Simulation summary

| Compound | Space group | System | Functional | Lowest zone-center optical phonon frequency (negative if imaginary) [1/cm] |
|---|---|---|---|---|
| MgZn5CdTe7 | Cm, No. 8 | - | MACE-MPA-0 (machine-learned potential) | 27.16 |
| HfTe2 | P-3m1, No. 164 | at a pressure of 1 GPa | rVV10 | 89.05 |
| ordered Al0.4In0.2Ga0.4As | Cm, No. 8 | +2.4% equibiaxial strain in (010), other strain components zero | GGA-PBEsol | 53.72 |
| Y2IrPdC | P4/mmm, No. 123 | - | PET-OMat-S (machine-learned potential) | 42.61 |
| Ga5AlAs4Sb2 | Pmm2 | on the lattice of Ga5AlP4Sb2 | r²SCAN | 48.24 |
| Ta5Cr | C2/m, No. 12 | - | r²SCAN | 100.4 |
| ZnPd2Cu | Fm-3m | - | GGA-PBEsol | 162.1 |
| Ca4Nb2Se9 | P63/m | - | MACE-MPA-0 (machine-learned potential) | -108.5 |